Compound & System & Functional & Remark & Gibbs free energy rise ΔG (25 °C, between the two barrier-defining points of ωB97M-V) [kJ/mol] \\
\hline
the aqueous cleavage of the Si-O bond of Si(OSi(OH)3)2(OH)-OSi(OH)3 (a cluster model of SiO2) by H3PO4 & 3 further explicit waters, etchant at 1 mol/L, associative path & B3LYP-D4/C-PCM & this method missed its lab check & 48.0 \\
HO$_2$⁻-mediated scission of Ti-N in Ti(OH)$_3$-NHTi(OH)$_3$ (oxidised-surface cluster model of Ti nitride) in water, without breaking the O-O bond of HO$_2$⁻ & 1 M etchant, 3 more waters treated explicitly, bond from the metal to the incoming group forms first & B3LYP-D4/C-PCM & this method missed its lab check; the metal has fewer neighbors than in many solids, so may react far more easily than its film; the metal may hold too few waters; ωB97M-V's barriers on metals are below measured ones; forms with a further bridge, which can be much lower, were left out & 14.4 \\
aqueous cleavage of the Si-O bond of Si(OH)-O at a corner of the cube Si8O12, whose other corners bear H (a cluster model of SiO2) by F⁻ & 1 M etchant, 3 more waters treated explicitly, associative channel & B3LYP-D4/C-PCM & this method missed its lab check & 70.2 \\
Hf–O cleavage reaction HfF$_3$–OSi(OH)$_3$ + HF + H$_3$O⁺ in water (hafnium silicate cluster model) & 1 M pre-complexed etchant, +3 explicit H2O, new metal-ligand bond forms first & B3LYP-D4/C-PCM & this method missed its lab check; B3LYP-D4 and ωB97M-V disagree, so the saddle may be misplaced; the metal has fewer neighbors than in many solids, so may react far more easily than its film; the metal may hold too few waters; ωB97M-V's barriers on metals are below measured ones; forms with a further bridge, which can be much lower, were left out & 66.7 \\
Si-Cl cleavage reaction between the HF$_2$⁻ anion and halogen-etched silicon in aqueous media (cluster model: Si(SiH$_3$)$_3$-Cl) & 1 M etchant, 4 more waters treated explicitly, associative channel & B3LYP-D4/C-PCM & this method missed its lab check; rough, as its top isn't a saddle & 34.8 \\
Ge(OH)$_3$-OSiH$_3$ + OH⁻ reaction (aqueous, Ge-O cleavage, SiGe oxide cluster model) & 1 M etchant, 6 more waters treated explicitly, associative channel & B3LYP-D4/C-PCM & this method missed its lab check & 28.6 \\
oxidative attack of the ClO⁻ ion in water on the Si–Si bond of Si(OH)F-Si at a (100)-type edge of the hydrogen-terminated Si10 cage model of silicon & stepwise oxidative pathway, 1 M etchant, 3 added explicit waters & B3LYP-D4/C-PCM & this method missed its lab check; rough, as its top isn't a saddle; only the oxidant's O transfer was searched, and its Cl transfer may be much faster & 37.8 \\
the aqueous oxidation of the Ge-Si bond of GeH2(OH)-SiH3 (a cluster model of SiGe) by H2O2 with HCl & 3 further explicit waters, etchant at 1 mol/L, its parts already together, multistep oxidation & B3LYP-D4/C-PCM & this method missed its lab check; ωB97M-V's barriers for Ge and SiGe are far above those from measured etch rates & 71.3 \\